First-principles data

## orthorhombic yttrium cobalt germanide YCoGe2 in Cmcm, geometry optimized at the r²SCAN level, axis convention c < a < b
r2SCAN + SOC results
ballistic conductance per area (across the (111) plane): 0.645 ×10¹⁵ S/m²

## W at the (11-22)[1-100] symmetric tilt grain boundary of hcp Ru, one solute per 0.95 nm² of boundary area
DFT (r2SCAN) results
remark: only its sign was checked against measurements; the host has moments that may be an artifact
Rice-Wang change in the work of separation per solute atom (negative if embrittling) (solute at its most stable site on either fracture surface): -0.14 eV
change in the work of separation per area (solute at its most stable site on either fracture surface): -0.02 J/m²

## adlayer of NH on the Si-terminated (10-12) surface of TaSi2, in-plane cell area 1.53 nm²
rev-vdW-DF2 results
remark: the surface itself rearranges; at best metastable in rev-vdW-DF2
work function (16.4 per nm²): 3.84 eV
mean Bader charge per adsorbate (16.4 per nm²): -1.43 e

## aluminum arsenide AlAs, O in an interstitial position, neutral defects at 1e20 cm⁻³
r2SCAN + T-matrix and Boltzmann transport results
remark: this method missed its lab check; rough, as an atom is too loosely held to be harmonic
lattice thermal conductivity at 200 K: 62.8 W/(m K)
lattice thermal conductivity at 400 K: 35.8 W/(m K)
lattice thermal conductivity at 600 K: 25.3 W/(m K)

## HfO2 in Pca21, C on O's site, charge -1, spin 1/2, on the O site with 4 Hf at a mean 2.18 Å, about C1 symmetry, nucleus: O with 4 Hf at 2.14 to 2.25 Å, 2.52 Å from the atom with the most spin
r2SCAN on HSE06 geometries results
remark: the electron may be partly the host's own
quadrupole coupling eQVzz/h of ¹⁷O: 1.07 MHz
net spin on the atom (in its Voronoi cell): 0.065 electrons

## amorphous indium gallium zinc oxide with an atomic ratio of In:Ga:Zn = 2:3:1, O atom (bonded to 2 Ga and 2 Zn; 3.15 Å from the defect) at an O vacancy (charge +2; the missing O was bonded to 1 In and 2 Ga; nearest metals Ga at 2.2 Å, In at 2.3 Å, Ga at 2.4 Å, Ga at 3.4 Å and Zn at 3.5 Å)
HSE06 on r2SCAN geometries results
remark: such values missed their lab check; a learned potential made the glass
quadrupole coupling C_Q of ¹⁷O: 2.40 MHz

## wurtzite-type ZnO with magnesium substituted on 16.7% of the cation sites, (0001) film, biaxial strain ε = -2%, one Zn40Mg8O48 quasirandom cell, no domain walls
DFT-LDA results
remark: not checked against measurements
elastic constant C11: 221 GPa
elastic constant C12: 141 GPa
elastic constant C13: 128 GPa
elastic constant C33: 269 GPa
elastic constant C44: 35 GPa

## Mg-doped orthorhombic Pbcn HfO2 with 3.12% of cation sites doped and charge-compensating O vacancies on 1.56% of O sites, unstressed, disorder represented by a single Hf31MgO63 quasirandom cell
HSE06 on r2SCAN+rVV10 geometries results
remark: not checked against measurements
highest filled level relative to the polar Pca21 phase's (aligned at the anions): -0.32 eV
lowest empty level relative to the polar Pca21 phase's (aligned at the anions): -0.16 eV

## solid ScF3 in Pm-3m, etch reaction ScF3(s) + Hacac(g) → ScF2(acac)(g) + HF(g)
HSE06-D3(BJ)//r2SCAN+rVV10 results
remark: only r2SCAN+rVV10 has a lab check's verdict
overall reaction energy per atom removed: 2.76 eV

## wurtzite-type GaN with scandium substituted on 16.7% of the cation sites, (0001)-oriented film at 0% biaxial strain, single Ga40Sc8N48 special quasirandom structure
DFT-LDA results
remark: not checked against measurements
lattice constant a: 3.208 Å
lattice constant c: 5.156 Å

## gaseous InBr, name: indium monobromide
binary-encounter-Bethe (BEB) theory on Hartree-Fock orbitals with an ωB97M-V threshold results
remark: not checked against measurements
peak total electron-impact ionization cross section: 8.59 Å²
electron energy at the peak of the ionization cross section: 61 eV

## indium arsenide InAs, Zn on the In site
DD-RSH-CAM + a hydrogenic model with r2SCAN's band mass results
remark: spin-orbit coupling matters here, and is left out; this method missed its lab check
transition level above valence band (0/-1): 0.02 eV
transition level below conduction band (0/-1): 0.51 eV
experimental value: InAs (F-43m): defect level above the valence band 25 meV (for Zn, acceptor); InAs (zincblende, F-43m): defect level above the valence band 0.01 eV (for Zn, shallow acceptor)

## gaseous GaOF⁺, doublet, cation of: fluorooxogallium
ωB97X-D3(BJ) results
zero-point energy: 0.120 eV

## silanol-terminated SiO2 (α-cristobalite, (101) face) with 4.9 single ≡Si–OH sites per nm², surface O atom (bonded to H and Si, and to Hf of the adsorbate; donating an H bond to Cl; 0.2 Å above the adsorbate-free surface's top heavy atom) beside the adsorbed product of the step Ta-O-H* + HfCl4 → Ta-O-HfCl3* + HCl (earlier: TaCl5 binds at O-H and loses Cl as HCl, then H2O replaces the grafted group's Cl with OH, releasing HCl (four times)), at a coverage of 0.61/nm²
PBEsol ΔSCF on r2SCAN+rVV10 geometries results
remark: its lab check passed, but had no case like this; the product may have lower forms
core-level O 1s binding energy (from the vacuum level of the adsorbate-free surface, calibrated to one measured line): 538.98 eV
core-level O 1s binding-energy shift (relative to the substrate's own line): 1.04 eV

## Al on Ga's site with added F near the interface of amorphous Al2O3 on amorphous InGaZnO4, 6.3 Å into the amorphous InGaZnO4 from interface 1
hybrid DFT (HSE06) results
remark: one site in one model; shallow levels aren't counted
stable charge with the Fermi level at the VBM of amorphous InGaZnO4: 0.00 e
stable charge with the Fermi level at the CBM of amorphous InGaZnO4: -1 e

## Me-amd-covered Rh(111), 1.01 nm² cell, Me-amd: N,N'-dimethylacetamidinate
optB88-vdW//rev-vdW-DF2 results
remark: not checked against measurements; the surface itself rearranges; at best metastable in rev-vdW-DF2; a forced packing, past saturation
mean formation energy per adsorbate (5.0 per nm², against CH4(g), NH3(g) and H2(g)): 4.75 eV

## bare Mo(110), C atom (bonded to H and 2 N, and to 2 Mo of the surface) of intact adsorbed 1,2,4-triazole, coverage 0.89 per nm²
PBEsol ΔSCF on r2SCAN+rVV10 geometries results
remark: its lab check passed, but had no case like this
core-level C 1s binding energy (from the Fermi level, calibrated to one measured line): 285.96 eV

## Si(001) 2×1 surface, H-terminated away from the reaction site, with one C atom immediately beneath the site, reaction Ge2H6(g) → GeH3* + GeH3* (dissociative adsorption) at the two atoms of one dimer (bare Si and bare Si), A = 2.36 nm² per surface cell
RPBE//r2SCAN+rVV10 results
remark: r2SCAN+rVV10 missed its lab check on barriers; a lower path may exist
activation barrier (from the adsorbed state): 1.22 eV
transition-state energy (relative to the separated reactants): 1.27 eV
reverse barrier: 3.02 eV
overall barrier (largest rise from any state to a later one): 1.27 eV

## CoSi in P213, randomly placed Ge atoms on Si sites, 6.2 per 100 lattice sites, or 12% of the Si sites
r2SCAN on PBEsol geometries results
rough share of the projected density of states at the Fermi level (on Co): 97 %
rough share of the projected density of states at the Fermi level (on Si): 2 %
rough share of the projected density of states at the Fermi level (on Ge): 1 %

## amorphous indium gallium zinc oxide with an atomic ratio of In:Ga:Zn = 2:1:2, O atom (neighbours Zn at 1.98 Å (which has 4 O), Zn at 2.03 Å (5 O), In at 2.15 Å (6 O), In at 2.23 Å (5 O); 2.99 Å from the defect) at interstitial H (charge -1; as H on metal; nearest metals Zn at 1.8 Å, In at 1.8 Å, Zn at 3.0 Å, Ga at 3.0 Å and In at 3.0 Å)
DFT (r2SCAN) results
remark: not checked against measurements; a learned potential made the glass; usually not the lowest form at this charge; includes a lasting rearrangement of the glass; without the cell's charged background, about 0.2 eV higher per unit of positive charge; with the core hole its sign may differ
initial-state O 1s binding-energy shift (relative to its element's mean in the defect-free film): -0.23 eV
initial-state O 1s binding-energy shift (relative to the same atom without the defect): -0.27 eV

## bare W(110) facet, reaction Br* + H* → HBr (ligand's removal by adsorbed hydrogen; following HBr → Br* + H*), A = 1.13 nm² per surface cell
r2SCAN+rVV10 results
zero-point correction to the reaction energy (to the separated products): -0.04 eV

## monoclinic (P21/c) ZrO2 with Lu on 12.5% of the cation sites and Ta on 12.5% of the cation sites, stress-free, one quasi-random Zr24Lu4Ta4O64 cell
r2SCAN+rVV10 results
remark: not checked against measurements
energy relative to the polar Pca21 phase: -24.5 meV per formula unit

## a-Si3N4 surface bearing 4.3 NH2 groups and 4.3 NH groups per nm², reaction phenol → OPh* + H* (by O-H scission, opening one of the surface's Si-N bonds), A = 1.16 nm² per cell
r2SCAN+rVV10 results
remark: this method missed its lab check on barriers; its edge-sharing tetrahedra may be unusually reactive; one patch of a glass that a learned potential made; the slab has a lower form
activation barrier (from the adsorbed state): 1.20 eV
transition-state energy (relative to the separated reactants): 0.10 eV

## CH(ad) + O(ad) → C(ad) + OH(ad) on (111)-oriented Ir
rev-vdW-DF2 results
C-H distance in the transition state (breaking bond): 1.33 Å
H-O distance in the transition state (forming bond): 1.33 Å
magnitude of the transition state's imaginary frequency (rigid slab): 1604 cm-1
net Bader charge on the adsorbate in the transition state: -0.96 e
zero-point correction to the forward barrier: -0.13 eV